First-principles data

Task: estimate the DFT (r2SCAN) result for Ba3Sc2O5S in P4/mmm, #123 (at 300 K).
Answer: median speed of heat-carrying phonons along the lowest-κ direction 1.9 km s⁻¹ and median phonon lifetime (heat-carrying modes, minimum-κ direction) 10 ps

Q: What does DFT (r2SCAN) give for AgVAsO6 in C2/c, #15 (at 600 K)?
A: The median speed of heat-carrying phonons along the highest-κ direction is 2.3 km s⁻¹ and the median τph (heat carriers, highest-κ direction) is 4.5 ps.

Task: estimate the DFT (r2SCAN) result for Cd2GeP4 in Pnma, #62 (at 300 K).
Answer: median speed of heat-carrying phonons along the lowest-κ direction 1.6 km s⁻¹ and median phonon lifetime (heat-carrying modes, minimum-κ direction) 69 ps

Q: What does r²SCAN+rVV10 give for bismuth indium sulfide (Bi2In4S9) in P2_1/m, #11 (at 300 K)?
A: The median speed of heat-carrying phonons along the lowest-κ direction is 1.2 km s⁻¹ and the median phonon lifetime (heat-carrying modes, minimum-κ direction) is 12 ps.